Simulation summary

crystal, case, theory, remark, F 1s XPS binding energy referred to the vacuum level of the surface before adsorption and calibrated to a single measured peak [eV]
α-cristobalite SiO2(101) slab with single (Q3) silanols at a coverage of 4.9 nm⁻², "F atom (bonded to B; F-B 1.37 Å; one of 2 alike) of intact adsorbed BF3, surface coverage 0.61 nm⁻²", r2SCAN ΔSCF on r2SCAN+rVV10 geometries, "its lab check passed, but had no case like this", 692.33
amorphous Al2O3 with a surface fluorine density of 7.2 nm⁻², "F atom (bonded to Xe) of intact adsorbed XeF2, surface coverage 0.90 nm⁻²", r2SCAN ΔSCF on r2SCAN+rVV10 geometries, "its lab check passed, but had no case like this; one small patch, and a learned potential made the glass; the surface is metastable, as it has a lower form; at best metastable, as a reacted form is lower; less sure, as electrons probably drifted into a level that the hole pulls down", 692.15
"NH2/H-terminated Si(100)-(2×1) (one of each per dimer, all NH2 on the same side of the dimer row)", "F atom (bonded to Si of the surface; one of 2 alike) of reacted F2 (split into 2 × F (on Si)), surface coverage 0.85 nm⁻²", PBEsol ΔSCF on r2SCAN+rVV10 geometries, other products may be lower, 689.84
"hydroxylated monoclinic HfO2(-111), with 2.3 terminal OH and 2.3 bridging OH per nm²", "F atom (in C2F3O2; bonded to C; one of 3 alike) of the adsorbed product of the step OH* + CF3COOH → O2CCF3* + H2O, coverage 0.76 per nm²", PBEsol ΔSCF on r2SCAN+rVV10 geometries, "its lab check passed, but had no case like this; the product may have lower forms", 693.38